Calculated properties

Formula; Symmetry; System; Functional; Remark; Electron effective mass [m_e]; experiment
In2Al3N5; R3m; (0001) in-plane biaxial strain of -1%; DFT-PBEsol; -; 0.17; -
HfTiO4; P21/m; at 6 GPa; DFT-PBE; doubtful; 3.03; -
SnSi3C4; P-43m; -0.8% uniaxial deformation along [111]; DFT-PBEsol; -; 0.52; -
AgLiTaNbO6; R3; -; DFT-PBEsol; doubtful; 1.14; -
ScInAl2O6; R3; -3% uniaxial strain along [0001]; WC; -; 0.40; -
Pb3ZrHf2O9; P4/mmm; -; DFT-r2SCAN; doubtful; 0.29; -
GeBi2Sb2Te7; P3m1; -; rev-vdW-DF2; doubtful: the gap is so narrow that the bands may be inverted; 0.11; -
HfSi2O6; C222; -; DFT-PBEsol; -; 0.57; -
greenockite (CdS); -; -; rSCAN; -; 0.16; electron mass = 0.21 m_e (hexagonal)
SnS; -; nanosheet; DFT-PBEsol; doubtful; 0.15; -
CaMg2Sb2; P-3m1; -; RPBE; -; 0.29; -
PbSi3C4; Pmm2; -; r2SCAN+D3(BJ); -; 0.30; -
AsB3O6; C2; +3% uniaxial strain along [001]; DFT-r2SCAN; -; 1.35; -
CaPbZr2O6; Pmm2; -; DFT-PBEsol; -; 0.63; -
WMoS2Se2; P-6m2; -; DFT-PBE; doubtful; 0.43; -
Ruddlesden-Popper Sr2SnO4; I4/mmm; (001) in-plane biaxial strain of +1%; PBEsol+D3; -; 0.35; -